Calculated properties

## BaPtTeO6 (space group No. 149)
the study of doping limits (r2SCAN, against HSE06's band edges) results
n-type doping limit below the conduction-band bottom: 0.53 eV
p-type doping limit above the valence-band top: 1.04 eV